Simulation summary

DFT (PBEsol) gives Ge5Si (No. 164) ((0001) in-plane biaxial strain of -2%) a lowest optical phonon frequency at Γ (imaginary shown as negative) of 38.25 cm-1.

PET-MAD-S 1.6+D3(BJ) (machine-learned potential) predicts that ordered Cd0.2Hg0.8S (No. 160) has an atomic volume of 25.6 Å^3/atom.

DFT (PBEsol) gives NaCl-type SY a density of states N(E) averaged over approximately E_F ± 0.2 eV of 0.437 states/eV per atom, an avg. Fermi velocity v_F of 9.025 10⁵ m/s, a ħω_p (directional average) of 6.965 eV and a ρ_0λ averaged over transport directions of 9.719 10⁻¹⁶ Ω m².

DFT (PBEsol) predicts that ScAlN2 (P3m1) (remark: without LO-TO splitting) has a highest optical phonon frequency at Γ of 662 cm-1.

DFT (PBEsol) gives a sheet of MnCdCl4 (on the lattice of MgCdCl4) a highest spin moment of any atom of 4.429 μ_B.

WC gives B2 AuMg (No. 221) ((111) in-plane biaxial strain of +3%) a density of states N(E) averaged over approximately E_F ± 0.2 eV of 0.293 states/eV per atom and an avg. Fermi velocity v_F of 13.20 10⁵ m/s.

DFT (PBE) gives AlN6Sc5 (No. 12) a minimum first-shell distance around Sc of 2.205 Å and a first-shell Sc bond distance (max.) of 2.314 Å.

DFT-LDA predicts that BiBrGa2 (No. 160) has a calculated band gap of 0.59 eV.

DFT (PBEsol) gives AuBiBr6Cs2 (No. 123) (pressurized to 4 GPa) an a of 5.421 Å, a c of 10.86 Å, a crystal density of 5.990 g cm⁻³, an avg. NN distance r_NN of 2.880 Å, a minimum first-shell distance around Au of 2.664 Å and a first-shell Au bond distance (max.) of 2.710 Å.

DFT (r2SCAN) gives MnFeCoPd (P4mm) a net magnetization of 2.11 μB per atom.

PET-OMAD-S (machine-learned potential) predicts that D019 Al3Y (No. 194) ((0001) in-plane biaxial strain of -1.2%) has an atomic volume of 18.8 Å^3/atom.

optB86b-vdW predicts that an isolated sheet of MoSe2 has an ionization potential (IP) of 5.49 eV.

DFT (PBE) predicts that ordered NaBiS1.5Se0.5 (No. 44) (uniaxial [010] strain of -3.6%) has an atomic volume of 24.3 Å^3/atom.

PBE0@PBE gives ordered Ga0.75Al0.25P (No. 38) (+1.5% (001) biaxial strain, out-of-plane dimension fixed) a calculated band gap of 2.80 eV.

DFT-LDA predicts that ordered Ge0.25Si0.75O2 (No. 65) has an atomic volume of 8.1 Å^3/atom.

DFT (r2SCAN) gives Fe4LaP12 (No. 204) (remark: doubtful: it includes the strain energy of another functional's geometry) an enthalpy of formation of -0.55 eV atom⁻¹.